DFT results

Compound; Symmetry; System; Theory; Remark; Result
CsRbZn2P2; P-3m1; -; GGA-PBEsol; -; formation energy -0.4 eV atom⁻¹
Ag7AuSn; Imm2; -; r²SCAN; -; avg. distance from Ag to its 12 NNs 2.937 Å
Nb2W3Mo2; R-3m; neutral antisite Mo on the Nb sublattice, 28-atom cell, from the pure elements; r²SCAN; -; ΔE_f 0.2 eV
MgAl2Se2S2; C2; -; TM; doubtful; CBM effective mass 0.41 m_0
ZnSb2; P21/c; (001) face, 4.3 Å film; GGA-PBEsol; -; surface formation energy 0.5 J m-2
Rb2InGaAs2O; Cm; -; GGA-PBEsol; -; "arithmetic mean of the Voigt and Reuss shear moduli 19.45 GPa; polycrystalline Young's modulus (Hill) 48.01 GPa; largest normal-mode wavenumber at the simulation cell's Brillouin-zone center 596.6 cm-1; ΔE_mix vs. C2/m Rb2In2As2O and C2/m Rb2Ga2As2O 8.003 meV atom⁻¹; Poisson's ratio (Hill) 0.234; polycrystalline longitudinal sound velocity 3.405 km s⁻¹"
SrCaZr2O6; Pmn21; -; MS0; -; computed energy gap 4.5 eV
Ti4Pt2SiGe3; Amm2; -; GGA-PBEsol; -; computed energy gap 0.0 eV
MgRh3In2; Cmmm; (010) face, 13.4 Å film; v2-sregTM; -; work function φ 4.4 eV
Mg2ScTaO6; R3; neutral Sc vacancy, 40-atom cell; DFT-LDA; -; "computed maximum bandgap in the neighbourhood of the Fermi energy 3.623 eV; computed HOMO-LUMO gap 0.132 eV"
double perovskite Ba2LaIrO6; R-3; N at the O position, 1 in 18; r²SCAN; -; "density of states N(E) averaged over approximately E_F ± 0.4 eV 0.319 states/eV per atom; spin polarisation near the Fermi level -39.18 %; M_tot per cell 5.553 μ_B; maximum spin magnetic moment on a single atom 1.065 μ_B"
copper metasilicate (CuSiO3); Pmma; Li at the Si position, 12.5% Li; HLE16; "not the ground state; doubtful: the moment doesn't fit the electron count, so bands are partly filled on this k-mesh"; "M_tot per cell 7.699 μ_B; maximum spin magnetic moment on a single atom 0.742 μ_B"
InGaAl3Sb5; R3m; -; MACE-MPA-0 (machine-learned potential); -; softest optical mode frequency at q = 0 (negative if unstable) 31.30 cm-1
HfZrVSe6; R3; -; r2SCAN+D3(BJ)-ATM; -; "density of states N(E) averaged over approximately E_F ± 0.4 eV 0.371 states/eV per atom; spin polarisation near the Fermi level 70.94 %; maximum spin magnetic moment on a single atom 1.492 μ_B"
FeCoPt4Ni2; I4/mmm; (100) face, 9.5 Å film; r²SCAN; -; work function φ 5.1 eV
B2 RhIn; -; Mg at the In position, 1 in 16; HSE; -; density of states N(E) averaged over approximately E_F ± 0.4 eV 0.323 states/eV per atom